Simulation summary

When ScBiTe$_3$ (R3m) is calculated with PET-OMAD-S (machine-learned potential), the lowest optical-branch frequency at the BZ center (negative for an imaginary mode) is 40.13 cm^-1.
When TaFeTe$_3$ (P2$_1$/m) ((010)-layered antiferromagnetic order) is calculated with HSE06+D3(BJ), the total magnetic moment per atom is 0.0 μ_B/atom.
When V5Se2S2 (C2/m) (+1.2% biaxial strain in the (001) plane) is calculated with HSE12s, the N(E) within ~0.2 eV of E$_F$ is 0.407 states/eV per atom, the E(ε) − E(0) is 3.702 meV per atom and the average in-plane stress (tensile positive) is 3.266 GPa.
When Ni$_3$Co$_7$ (C2/m) is calculated with DFT-PBEsol (remark: without LO-TO splitting), the top zone-centre optical mode is 276 cm^-1.
When Rh$_2$Mo (I4/mmm) is calculated with DFT-HSE06, the V/N is 14 Å^3/atom.
When VTiMnTe$_4$ (Cm) is calculated with N12 (remark: not the ground state), the N(E) within ~0.2 eV of E$_F$ is 0.962 states/eV per atom, the spin polarisation in the vicinity of the Fermi level is 18.74 % and the highest spin magnetic moment among all atomic sites is 2.736 μB.
When ZnBeCu$_4$Ge$_2$Se$_6$Te$_2$ (Pm) (+1.6% (001) biaxial strain) is calculated with DFT-r2SCAN, the V/N is 23 Å^3/atom.
We ran SevenNet-l3i5 (machine-learned potential) on Zn$_2$NiIr$_2$Ti$_3$Si (Amm2) and found that its V/N is 14 Å^3/atom.
We ran PBEsol+DMFT on Ga$_2$CuIr$_2$CrV$_2$ (P$\bar{4}$m2) and found that its largest lasting magnetic moment of any d shell in the paramagnetic regime is 0.319 μB, its maximum equal-time d-shell moment is 1.981 μB and its quasi-particle mass in units of the bare band mass is 1.251.
We ran optPBE-vdW on Bi$_3$Al$_2$Ga (P3m1) and found that its bulk modulus is 37 GPa.
When CrAlZr$_6$O$_2$ (Amm2) (P = 4 GPa) is calculated with DFT-r2SCAN, the N(E) within ~0.2 eV of E$_F$ is 0.674 states/eV per atom.
When SnIrBa (P4/nmm) (fixed BaIrGe cell) is calculated with AM05, the calculated band gap is 0.0 eV.
When Ni$_2$Pd$_4$Ti$_2$B (I4/mmm) is calculated with DFT-HSE06, the total magnetic moment per atom is 0.3 μ_B/atom.
When TaLi$_2$Na$_2$O$_4$ (C2/m) is calculated with PET-OMat-S (machine-learned potential), the V/N is 12 Å^3/atom.
When SrPtGe2 (R-3m) is calculated with DFT (LDA), the N(E) within ~0.2 eV of E$_F$ is 0.307 states/eV per atom and the mean Fermi speed is 7.098 10⁵ m/s.
When Ir$_2$Co$_3$PtFe$_2$ (Pmmm) is calculated with DFT-PBEsol, the total magnetic moment per atom is 1.0 μ_B/atom.